- Pd-alloyed Al(111), with a top-layer Pd fraction of 0.25: r²SCAN+rVV10 (remark: the added element's arrangement is assumed) d-band centre of top-layer Pd relative to the Fermi level -3.28 eV